Compound & Space group & experiment & Functional & Result \\
\hline
copper iodide & P4/nmm, No. 129 & CuI (marshite, F-43m): formation enthalpy = -67.8 kJ/mol (298 K) & HSE06+D3 & energy of formation -0.26 eV/atom \\
SrCuH$_3$ & Pm$\bar{3}$m, No. 221 & - & r2SCAN meta-GGA & net moment 0.00 μB/atom \\